{"compound": "cubic Laves phase Rh₂La", "method": "r²SCAN", "volumetric mass density [g/cm^3]": 10.22, "ΔE vs. competing phases [meV per atom]": -92, "cohesive energy (E_coh) [eV atom⁻¹]": 5.67, "Fermi-level density of states [per eV per atom]": 0.41}
{"compound": "ZrCl3", "space_group": "P-62m", "method": "r²SCAN+D4", "calculated direct band gap [eV]": 0.60}
{"compound": "orthorhombic PbGe₂S₃", "space_group": "Cmc2₁", "method": "vdW-DF3-opt2, at 0 K, by one route", "spontaneous polarization Ps [μC cm⁻²]": 61.1}
{"compound": "cubic Na3SbSe4", "space_group": "I-43m", "method": "r²SCAN+rVV10", "total magnetic moment per atom [μB per atom]": 0.00}
{"compound": "rhombohedral YBO₃ (yttrium orthoborate)", "space_group": "R3̄c", "method": "r²SCAN+rVV10", "ΔEf [eV atom⁻¹]": -3.39}
{"compound": "monoclinic YGeSbO₆", "space_group": "Cm", "method": "HSE06", "calculated direct band gap [eV]": 4.94, "volumetric mass density [g/cm^3]": 5.54, "ΔE vs. competing phases [meV per atom]": 75}
{"compound": "hexagonal CrCa₃N₃", "space_group": "P6₃/m", "method": "r²SCAN+rVV10", "ΔEf [eV atom⁻¹]": -1.10}
{"compound": "zincblende silver(I) iodide", "method": "r²SCAN", "electronic part of the relative permittivity (εel)": 4.71, "expt.": "electronic permittivity 4.72 (zinc blende)"}
{"compound": "rhombohedral LN", "space_group": "R3c", "method": "r²SCAN", "average electron effective mass [m₀]": 1.61}
{"compound": "tetragonal AcTeBr", "space_group": "P4/nmm", "method": "r²SCAN, at 300 K with vibrations", "vibrationally corrected r²SCAN volume at 300 K [A^3/atom]": 34.05}
{"compound": "BaYAgTe3", "space_group": "Cmcm", "method": "r²SCAN", "average electron effective mass [m₀]": 0.61}
{"compound": "cubic SiB₄P₃", "space_group": "P4̄3m", "method": "PBEsol", "logarithmic average phonon frequency ω_log [meV]": 50.0, "clean-limit London penetration depth [nm]": 50, "ξ0 (clean limit) [nm]": 138, "superconducting gap anisotropy on the Fermi surface [%]": 21, "electron–phonon coupling constant times mean square phonon energy [meV²]": 2106}
{"compound": "BaH2", "space_group": "P4/nmm", "method": "HSE06", "calculated bandgap [eV]": 3.54}
{"compound": "Li2SrZrF8", "space_group": "I-4", "method": "r²SCAN", "cell volume per atom [A^3/atom]": 12.2}
{"compound": "PdPtS2", "space_group": "Pmmm", "method": "r²SCAN", "calculated bandgap [eV]": 0.20}
{"compound": "Cs2PbI2Br2", "space_group": "I4/mmm", "method": "r²SCAN+rVV10", "average electron effective mass [m₀]": 0.33}